{"compound": "ZrVB4", "space_group": "Immm", "method": "PET-OMat-S (machine-learned potential)", "remark": "without LO-TO splitting", "highest optical phonon frequency at Γ [cm-1]": 849}